DFT results

oxygen interstitial in low-density a-InGaZnO4 with a density of 5.24 g cm⁻³, charge 0, as a peroxide ion, with O bonded to Ga at 1.86 Å, In at 2.18 Å, and O bonded to Zn at 2.02 Å, In at 2.18 Å by DFT-r2SCAN (remark: a learned potential made the glass) -> O-O bond length 1.468 Å, highest harmonic wavenumber of the defect's atoms, with the host held 915 cm-1, mean Bader charge of that O -0.70 e